Simulation summary

## Ho2NiSn6 (Cmmm)
DFT (r2SCAN) results
formation energy: -0.48 eV atom⁻¹